Computed values

Compound, Symmetry, System, Theory, Remark, Mass-weighted atomic displacement between the relaxed 0 and -1 charge states [amu^½ Å], Peak atomic displacement for the 0/-1 charge-state pair [angstrom]
silicon (Si), -, "silicon–gold complex (Si_i–Au_Si), spin-polarized, total moment 1 μB at charge state 0 and 0 μB at charge state -1, not the lowest-energy structure but a metastable one at charge state 0", DFT-r2SCAN, it has rearranged away from the named sites; one charge is never the lowest (negative U), 16.89, 1.14
4H-SiC, P63mc, "S on C's site next to interstitial N, on the hexagonal site of C, net spin 1 μB at charge 0 and 0 μB at charge -1, in a metastable form at charge -1", DFT-r2SCAN, one charge is never the lowest (negative U); one charge would lose its carrier to a band, 0.81, 0.10